Calculated properties

CdBeHg2Te4 (I-42m); r²SCAN+D4; hole eff. mass (directional harmonic avg.): 0.145 m_e
CsPdO6I (P312); rev-vdW-DF2 (remark: doubtful); hole eff. mass (directional harmonic avg.): 4.345 m_e